Simulation summary

| compound | symmetry | system | functional | result |
|---|---|---|---|---|
| SrCa3Ge2 | Pmc21 | La on Ca's site, site 2b at 0.5 0.43 0.04, in the growth that favours it most | r2SCAN with HSE06 band edges | formation energy at the VBM for charge state +1 -0.43 eV; formation energy at the VBM for charge state -1 1.39 eV |
| Sr3CaRhO6 | R-3c | (02-21) surface, ending in O over SrCaO (out of SrCaO2) and O and, on the other side, ending in O (out of SrCaO2) over O and Sr | DFT (r2SCAN) | surface energy averaged over both terminations 1.32 J m-2; mean direction-averaged surface stress (tensile positive) 0.4 N/m |